bare AlN(10-10), O atom (in C2H5O; bonded to C, and to Al of the surface) of reacted EtOH (split into C2H5O (on Al) and H (on N)), coverage 1.08 per nm² by r2SCAN ΔSCF on r2SCAN+rVV10 geometries (remark: its lab check passed, but had no case like this; other products may be lower) => core-level O 1s binding energy (from the vacuum level of the adsorbate-free surface, calibrated to one measured line) 535.57 eV
bare CoSi2(111), ending in a Si-Co-Si trilayer, O atom (bonded to 2 O) of intact adsorbed O3, coverage 0.91 per nm² by RPBE ΔSCF on r2SCAN+rVV10 geometries (remark: its lab check passed, but had no case like this; at best metastable, as a reacted form is lower) => core-level O 1s binding energy (from the Fermi level, calibrated to one measured line) 531.96 eV
a-SiO2 with OH coverage of 4.1 nm⁻², surface O atom (bonded to Si, and to Hf of the adsorbate; 0.3 Å below the adsorbate-free surface's top heavy atom; one of 2 alike) beside the adsorbed product of the step O-H* + O-Hf(OH)3* → (O)2Hf(OH)2* + H2O (earlier: HfCl4 binds at O-H and loses Cl as HCl, then H2O replaces the grafted group's Cl with OH, releasing HCl (three times)), θ = 0.69 nm⁻² by HSE06 ΔSCF on r2SCAN+rVV10 geometries (remark: its lab check passed, but had no case like this; one small patch, and a learned potential made the glass; the surface is metastable, as it has a lower form; the product may have lower forms) => core-level O 1s binding energy (from the vacuum level of the adsorbate-free surface, calibrated to one measured line) 537.17 eV, core-level O 1s binding-energy shift (relative to the substrate's own line) -1.00 eV
clean RuAl(110), O atom (in Cl2MoO2; bonded to Mo, and to Al and 2 Ru of the surface) of reacted MoO2Cl2 (split into Cl2MoO (on Al and Ru) and O (on Al and Ru)), θ = 1.00 nm⁻² by PBEsol ΔSCF on r2SCAN+rVV10 geometries (remark: its lab check passed, but had no case like this; other products may be lower) => core-level O 1s binding energy (from the Fermi level, calibrated to one measured line) 530.38 eV
hydroxylated α-Al2O3(0001), with 15.3 bridging OH per nm², O atom (in H2HfO2; bonded to H and Hf; one of 2 alike) of the adsorbed product of the step O-H* + O-Hf(OH)3* → (O)2Hf(OH)2* + H2O (earlier: HfCl4 binds at O-H and loses Cl as HCl, then H2O replaces the grafted group's Cl with OH, releasing HCl (three times)), coverage 0.73 per nm² by r2SCAN ΔSCF on r2SCAN+rVV10 geometries (remark: its lab check passed, but had no case like this; the product may have lower forms) => core-level O 1s binding energy (from the vacuum level of the adsorbate-free surface, calibrated to one measured line) 535.42 eV, core-level O 1s binding-energy shift (relative to the substrate's own line) 1.18 eV, initial-state part of the O 1s shift (relative to the substrate's own line) 0.45 eV, final-state (screening) part of the O 1s shift (relative to the substrate's own line) 0.73 eV
bare W(110), O atom (bonded to C, and to W of the surface) of intact adsorbed CO, coverage 0.88 per nm² by RPBE ΔSCF on r2SCAN+rVV10 geometries (remark: its lab check passed, but had no case like this) => core-level O 1s binding energy (from the Fermi level, calibrated to one measured line) 531.01 eV
a-InGaZnO4 with OH coverage of 6.9 nm⁻², surface O atom (bonded to 2 H and In; donating an H bond to O; 0.2 Å above the adsorbate-free surface's top heavy atom) beside reacted H2S (split into SH (on Zn) and H (on O)), θ = 0.86 nm⁻² by PBEsol ΔSCF on r2SCAN+rVV10 geometries (remark: its lab check passed, but had no case like this; one small patch, and a learned potential made the glass; the surface is metastable, as it has a lower form; other products may be lower) => core-level O 1s binding energy (from the vacuum level of the adsorbate-free surface, calibrated to one measured line) 538.19 eV, core-level O 1s binding-energy shift (relative to the substrate's own line) 3.55 eV
uncovered (111) face of iridium, O atom (in O2; bonded to O, and to Ir of the surface) of reacted O3 (split into O2 (on Ir) and O (on Ir)), θ = 0.98 nm⁻² by r2SCAN ΔSCF on r2SCAN+rVV10 geometries (remark: other products may be lower) => core-level O 1s binding energy (from the Fermi level, calibrated to one measured line) 530.42 eV
hydroxylated monoclinic HfO2(-111), with 2.3 terminal OH and 2.3 bridging OH per nm², O atom (in C8H13HfO; bonded to C and Hf, and to Hf of the surface) of the adsorbed product of the step O-H* + Hf(MeCp)2Me(OMe) → O-Hf(MeCp)Me(OMe)* + MeCpH, coverage 0.76 per nm² by HSE06 ΔSCF on r2SCAN+rVV10 geometries (remark: its lab check passed, but had no case like this; the product may have lower forms) => core-level O 1s binding energy (from the vacuum level of the adsorbate-free surface, calibrated to one measured line) 536.94 eV, core-level O 1s binding-energy shift (relative to the substrate's own line) 1.74 eV
TiN(001)/a-HfO2/TiN(001) MIM structure with 5.2 added oxygen atoms per nm², O atom (bonded to 1 Mg at 1.91 Å and 2 Hf at 2.00 to 2.04 Å; bonded to the added Mg; 4.2 Å into the amorphous HfO2 from the electrode's outer plane) at Mg on Hf's site (3.1 Å into the amorphous HfO2 from the electrode's outer plane) in a stack by r2SCAN ΔSCF (remark: atoms' shifts narrowly missed their lab check; one small model of the interface; the stack has a lower, rebuilt form; the oxide's binding energies are probably too high) => core-level O 1s binding energy (from the Fermi level, calibrated to one measured line) 529.15 eV
clean C54 TiSi2(001) surface, O atom (bonded to Ru, and to Si and Ti of the surface; one of 2 alike) of intact adsorbed RuO4, θ = 0.64 nm⁻² by RPBE ΔSCF on r2SCAN+rVV10 geometries (remark: its lab check passed, but had no case like this; the thin slab distorts; the surface is metastable, as it has a lower form; partly dissociated, with a bond stretched by over 18%; at best metastable, as a reacted form is lower; a bond of the surface opens) => core-level O 1s binding energy (from the Fermi level, calibrated to one measured line) 530.31 eV
hydroxylated h-La2O3(0001) with 10.0 OH nm⁻², surface O atom (bonded to H and 2 La, and to Mo of the adsorbate; donating an H bond to O; 0.3 Å below the adsorbate-free surface's top heavy atom) beside the adsorbed product of the step O-H* + MoO2Cl2 → O-MoO2Cl* + HCl, θ = 0.83 nm⁻² by PBEsol ΔSCF on r2SCAN+rVV10 geometries (remark: its lab check passed, but had no case like this; one of several forms of this termination; the surface is metastable, as it has a lower form; the product may have lower forms; a little less sure, as it converged slowly) => core-level O 1s binding energy (from the vacuum level of the adsorbate-free surface, calibrated to one measured line) 535.25 eV